| Compound | System | Functional | Remark | Energy relative to the bulk rutile (P42/mnm) phase and free HF and H2O at 0 K [meV per cation] |
|---|---|---|---|---|
| a free-standing (110) film of 4 cation layers cut from rutile (P42/mnm) TiO2 | 2×1 cell, with 2 × (O replaced by 2 F) on each face per 38 Å² cell | PBEsol on r2SCAN+rVV10 geometries | not checked against measurements; these methods wrongly put other TiO2 phases below rutile | -137.5 |